Formula, Space group, Case, Theory, Electronic DOS in a window of about ±0.2 eV centered on the Fermi energy [states/eV per atom]
hexagonal ZrRe2(10-10) slab, #194, d_slab = 4.6 Å, PBE, 1.714